First-principles data

Calculations on inward diffusion of B at the Al/Rh-terminated RhAl(110) surface (1.3 B atoms/nm², from its most stable site on the surface to that up to 2.15 Å deep) with r2SCAN+rVV10 on rescaled rev-vdW-DF2 geometries (remark: not checked against measurements; run without spin, though it may be magnetic) yield an overall energy barrier without zero-point correction of 1.07 eV.
Calculations on the aluminum–yttrium complex (Al(La)–Y(La)) in hexagonal La2O3 [P-3m1] (charge +1, spin 1/2, about C1 symmetry, nucleus: La with 7 O at 2.37 to 2.87 Å, 2.58 Å from the atom with the most spin) with HSE06 hybrid DFT (remark: a lower, rearranged state exists) yield a site spin magnetisation (Voronoi-cell integration) of -0.005 electrons, an atomic p spin population ρ_p (PAW sphere) of -0.001 electrons, a N_d↑ − N_d↓ in the atom's PAW sphere of -0.003 electrons and a N_f↑ − N_f↓ in the atom's PAW sphere of -0.001 electrons.
Calculations on the reaction MoCp(CO)2(NO)* → Mo(cyclo[CCHCHCHCH])(CO)2(NO)* + H* on Mo(321) precovered with 6.6 CO per nm² (in-plane cell area 1.67 nm²) with harmonic transition-state theory on optB88-vdW//rev-vdW-DF2 (remark: the same calculation in rev-vdW-DF2 missed its lab check on clean surfaces' barriers; may be too fast, as any rise to the separated fragments isn't counted) yield a log10 of the rate constant of the forward reaction in s⁻¹ at 200 °C of -4.9, a log10 of the rate constant of the forward reaction in s⁻¹ at 300 °C of -1.9, a log10 of the rate constant of the forward reaction in s⁻¹ at 400 °C of 0.3 and a log10 of the reactive sticking coefficient at 300 °C, neglecting site blocking by the layer of 0.0.
With r2SCAN+rVV10, we obtain for one triplet O2 molecule in non-crystalline As2Se3 (most favorable site in one cell, center to nearest glass atom 2.8 Å before insertion, shortest contact after insertion 3.00 Å for O–As) (remark: not checked against measurements; a learned potential made the glass; the search can miss sites where the gas takes an electron or reacts) a binding energy of the dissolved species in the host (free gas as zero, negative if bound) of -0.16 eV and a zero-point vibrational energy (ZPVE) correction to the solution energy of 0.02 eV.
With HSE06 ΔSCF on HSE06+D3(BJ) geometries, we obtain for an O atom (bonded to 4 Hf at 2.09 to 2.39 Å; 4.6 Å from the defect's centre; 5.1 Å into the amorphous HfO2 from the other interface) at an O vacancy (charge +2; 4.2 Å into the amorphous HfO2 from the interface) in a stack of single-layer MoS2 with an amorphous HfO2 overlayer (remark: atoms' shifts narrowly missed their lab check; one small model of the interface) an O 1s core-level shift with respect to the mean binding energy in the interior of a-HfO2 without the defect of 0.79 eV.
With ωB97M-V//ωB97X-D3(BJ), we obtain for the gas-phase dissociation BPhCl2 → BPhCl + Cl (remark: not checked against measurements) a BDE(0 K) of 5.33 eV.
With r2SCAN ΔSCF on HSE06 geometries, we obtain for an O atom (bonded to 1 Hf at 1.92 Å and 1 Zr at 1.97 Å with an angle of 118°; 2.6 Å from the defect's centre; 0.4 Å into the orthorhombic Hf0.5Zr0.5O2 from the interface) at an O vacancy (charge -2; 3.0 Å into the orthorhombic Hf0.5Zr0.5O2 from the interface) in a stack of orthorhombic Hf0.5Zr0.5O2(100)/amorphous SiO2 stack (remark: atoms' shifts narrowly missed their lab check; one small model of the interface; the alloy is an ordered stand-in) a ΔE_B(O 1s) relative to the mean defect-free o-Hf0.5Zr0.5O2 line of -1.34 eV.
With PBEsol ΔSCF on r2SCAN+rVV10 geometries, we obtain for a surface Hf atom (bonded to 6 O and H; 1.0 Å below the adsorbate-free surface's top heavy atom) beside reacted Si2H6 (split into H5Si2 (on Hf and O) and H (on Hf)) on bare monoclinic HfO2(001) (coverage 0.95 per nm²) (remark: its lab check passed, but had no case like this; the surface is metastable, as it has a lower form; other products may be lower; less sure for a transition metal in a compound) a Hf 4f7/2 relative binding energy (substrate line set to zero) of -0.23 eV.
Calculations on the aqueous reaction SiH3(CH3) + H2O → SiH2(OH)(CH3) + H2 (undissociated molecules at 1 mol/L in pure water, no explicit solvent) with PBE0-D3(BJ)/SMD//B3LYP-D4 (remark: checked against only a few measurements) yield a reaction free energy at 25 °C of -58.2 kJ mol⁻¹.
Calculations on the titanium–hydrogen complex (Ti(Hf)–H(i)) in ordered Hf0.5Zr0.5O2 [Pc] (polar orthorhombic phase, Hf/Zr in alternating (001) planes, q = -3, S = 1, approx. C1 symmetry) with HSE06 hybrid DFT yield a combined contribution of all hydrogen atoms to the net spin magnetisation of 0.02 electrons, a combined contribution of all hafnium atoms to the net spin magnetisation of 0.02 electrons, a combined contribution of all oxygen atoms to the net spin magnetisation of 0.22 electrons, a combined contribution of all titanium atoms to the net spin magnetisation of 1.66 electrons and a combined contribution of all zirconium atoms to the net spin magnetisation of 0.07 electrons.
With HSE06 on r2SCAN geometries, we obtain for an O atom (bonded to 2 In and 1 Zn; 1.54 Å from the defect) at interstitial H (charge -1; as a hydroxyl; nearest metals In at 2.6 Å, In at 2.6 Å, In at 2.7 Å, In at 2.8 Å and In at 3.1 Å) in a-InGaZnO (In:Ga:Zn = 10:1:1) (remark: such values missed their lab check; a learned potential made the glass; it may ionize in a larger cell; metals trap two of the electrons, and in HSE06 such forms are almost never as stable as charge +1; the sign means little, as η is near 1) a C_Q(¹⁷O) of 5.25 MHz.
Calculations on the etch step (*Si)3Si(OH) + HF(g) + HF(g) → (*Si)2SiF(OH) + *SiH + HF(g) (HF breaking the Si-Si back bond, with a second HF as the proton's relay) on (111)-oriented Si with 100% of its top-layer atoms carrying one OH apiece (simulation cell of 1.15 nm²) with transition-state theory on HSE06-D3(BJ)//r2SCAN+rVV10 with a ωB97M-V cluster correction (remark: r2SCAN+rVV10 missed its lab check on barriers) yield a log10 of the forward rate constant (s⁻¹) at 25 °C, starting from the adsorbed reactant of -23.1, a log10 of the forward rate constant (s⁻¹) at 250 °C, starting from the adsorbed reactant of -7.1 and a log10 of the forward rate constant (s⁻¹) at 600 °C, starting from the adsorbed reactant of 1.6.
With DD-PBE0 on HSE06 geometries, we obtain for the hafnium–niobium complex (Hf(Zr)–Nb(Zr)) in monoclinic ZrO2 (charge -1, spin 1, about C1 symmetry, nucleus: Nb with 7 O at 2.11 to 2.28 Å, part of the defect and with the most spin) (remark: not checked against measurements; the sign means little, as η is near 1) a ⁹³Nb quadrupolar coupling constant (C_Q) of 41.9 MHz.
Calculations on a shorted capacitor of wurtzite Ga0.67Sc0.33N (0001) between Re(0001) electrodes (8 cation planes thick, ordered alloy with zigzag chains of the rarer cation, hcp Re strained to fit the film, single domain) with r2SCAN+rVV10 (remark: the same calculation in HSE06 missed its lab check; an interface reacted) yield an electron barrier Φ_e at the interface with negative bound polarization charge of 1.56 eV, a conduction-band offset from the electrode Fermi level (P toward the interface) of 1.70 eV, a φ_Bp at the interface where P points from the electrode into the film of 1.89 eV and a hole Schottky barrier height with polarization pointing toward the interface of 1.74 eV.
Calculations on an O atom (bonded to 3 In and 1 Ga at 1.91 to 2.30 Å) in a-InGaZnO (In:Ga:Zn = 3:2:1) (non-defective cell, melt-quench realization 8) with LAK on r2SCAN geometries (remark: such values missed their lab check; a learned potential made the glass) yield a C_Q(¹⁷O) of -1.59 MHz.
With rev-vdW-DF2//r2SCAN+rVV10, we obtain for the reaction N-H* + Ge(OMe)4 → N-Ge(OMe)3* + MeOH (first ligand exchange) on β-Si3N4(0001) functionalized with 6.0 NH2 and 6.0 NH per square nanometer (in-plane supercell area of 1.50 nm²) (remark: not checked against measurements) an energy of adsorption of the unreacted species (exothermic taken as negative) of -0.70 eV, a net energy change from isolated reactants to isolated products of -0.35 eV, a net energy change from isolated reactants to isolated products at the most favorable site examined of -0.40 eV, a reaction energy ΔE from non-interacting reactants to adsorbed products, desorption not included of -0.62 eV and a gaseous product desorption energy of 0.27 eV.
With B2GP-PLYP-D3(BJ)//ωB97X-D3(BJ), we obtain for gaseous Co(NO) (name: nitrosylcobalt) (remark: not checked against measurements; a ground state's spin is unsure; lacks the spin-orbit correction) a vertical electron affinity of 1.34 eV.
Calculations on an individual Ir adatom at the Re(0001) B-step with triangular microfacets with r2SCAN+rVV10 (remark: this method missed its lab check on barriers) yield an upper-terrace diffusion barrier (hopping) of 0.636 eV, an edge-diffusion activation barrier at the lower step edge (hop mechanism) of 0.798 eV, a step-down diffusion barrier via the hopping mechanism, relative to the upper-edge site of 0.506 eV, an ESB for a descending hop (descent transition state relative to terrace transition state) of -0.027 eV, an activation energy for step descent via the exchange mechanism, starting at the upper edge of 0.526 eV and a saddle-point energy for step descent by exchange relative to the terrace-diffusion saddle point of -0.007 eV.
Calculations on SiCl3F* dissociation to SiCl3* + F* over Si-terminated HfSi(210) (lattice constants b < c < a) with r2SCAN+rVV10//rev-vdW-DF2 (remark: the same calculation in rev-vdW-DF2 missed its lab check; the path may rise further; only an estimate, as no saddle converged; further bonds break past the saddle) yield a transition-state energy relative to the adsorbed reactant of 0.08 eV and a transition-state energy relative to the gas-phase reactant of -0.57 eV.
With RPBE//rev-vdW-DF2, we obtain for AlH2F* → AlH2* + F* on Al/Ru-terminated RuAl(110) (remark: the top lies below the separated reactants or products) a transition-state energy relative to the adsorbed reactant of 1.63 eV and a transition-state energy relative to the gas-phase reactant of -1.65 eV.
With BEEF-vdW on rev-vdW-DF2 geometries, we obtain for an ordered monolayer of the carboxylic acid C13H26O2 (R-COOH → RCOO* + ½ H2, R = dodecyl) on pristine (10-10) facet of Ru (surface density 3.49 molecules per nm², 2 in each cell) (remark: this kind of calculation missed its lab check; such changes were mostly too negative) a work function shift relative to the uncoated surface of -1.06 eV.
With r2SCAN+rVV10, we obtain for a bilayer of GaSe-type GaInS2 (S-Ga-In-S from the bottom) on ZrS2 in AbC CbbC stacking (sites lettered from the bottom, anions in capitals, strained to a common lattice) (remark: not checked against measurements) an energy relative to AbC AccA stacking of 71.69 meV per unit cell, an interlayer separation measured between the facing planes of atoms of 3.678 Å and a ΔV (top vacuum − bottom vacuum) of -289.9 mV.
With rev-vdW-DF2, we obtain for SiHCl2* on Ni/Si-terminated NiSi(111) precovered with 6.9 Cl*/nm² (in-plane cell area 1.16 nm²) a smallest bond length between Si of the adsorbate and Ni of the surface of 2.22 Å, a nearest-neighbor distance from adsorbate Si to surface Si of 2.58 Å, a smallest bond length between H of the adsorbate and Si of the surface of 1.70 Å, a Cl–Si bond length in the adsorbate of 2.06 Å and a Si–H bond length in the adsorbate of 1.68 Å.
With LAK on r2SCAN geometries, we obtain for an O atom (bonded to 2 In and 2 Ga; 4.00 Å from the defect) at interstitial H (charge -1; as H on metal; nearest metals Ga at 1.5 Å, In at 2.5 Å, Ga at 2.6 Å, Ga at 3.1 Å and In at 3.4 Å) in amorphous ternary oxide containing indium and gallium in a mole ratio of 2 to 1 (remark: such values missed their lab check; a learned potential made the glass; usually not the lowest form at this charge; includes a lasting rearrangement of the glass) a C_Q(¹⁷O) of 3.21 MHz.